Computed values

[rev-vdW-DF2] α-cristobalite SiO2(101) with 4.9 single silanols per nm², band of the O-H stretch of OH bonded to Si (the higher in wavenumber of 2 such; one mode per cell) at the reacting site after the step O-HfCl3* + Me2NNH2 → O-HfCl2(NHNMe2)* + HCl (earlier: HfCl4 binds at O-H and loses Cl as HCl), 1.6 nm² cell (remark: not checked against measurements; the product may have lower forms): infrared intensity (per cell, field normal to the surface) = 35 km/mol